First-principles data

DFT (r2SCAN) gives ReLa$_{2}$O$_{5}$ in I4/m a lattice thermal conductivity anisotropy κ$_{max}$/κ$_{min}$ at 300 K (r2SCAN) of 1.0, a lattice thermal conductivity along the least conductive direction at 300 K (r2SCAN) of 6.07 W m-1 K-1, a r2SCAN average phonon linewidth-to-frequency ratio at 300 K of 2.7 %, a highest principal lattice thermal conductivity (LTC) at 300 K from an r2SCAN phonon BTE calculation of 6.21 W m-1 K-1, a cutoff MFP giving half of the total lattice thermal conductivity at 300 K by the BTE with the r2SCAN meta-GGA of 76.0 nm and a κ$_{L}$ (avg., isotopically pure, 300 K, r2SCAN-BTE) of 6.12 W m-1 K-1.